DFT results

Formula	Space group	System	Method	Remark	Result	observed
Cs2 Hg3 I8	Cm, #8	on the r2SCAN+rVV10 structure	HISS	-	calculated minimum direct energy gap 2.95 eV	-
thallium bismuth telluride	R-3m, #166	-	rVV10	-	average volume per atom 37 Å³/atom	-
Cd1 Er2 S4	Fd-3m, #227	-	r2SCANh	4f levels left out	calculated VBM–CBM gap 2.2 eV	band gap 1.8 eV (spinel)
europium	Im-3m, #229	-	r2SCAN+rVV10	-	spin magnetic moment μS on the europium atom 7.27 μ_B	Eu (phase not stated): ordered moment 5.9 μB (for Eu, 4.2 K, neutron diffraction)